DFT results

* rock-salt GaTe, (001)-oriented surface, 14.5 Å slab: r²SCAN mean NN distance 2.882 Å, height difference between the highest and lowest nuclei in the film 12.43 Å, smallest interatomic separation 2.794 Å
* Ti4Al3 [P63/m], (0001) surface, 9.0 Å film: SG4 average DOS within approximately ±0.2 eV of the Fermi level 1.135 states/eV per atom
* GaAlNAs [P2221], Sb substituting for As, 1 in 8: GGA-PBEsol average DOS within approximately ±0.4 eV of the Fermi level 0.178 states/eV per atom
* monoclinic VNbO4 [C2/c, monoclinic], (010)-oriented surface, 10.0 Å slab: HSE maximum local spin moment 1.628 μB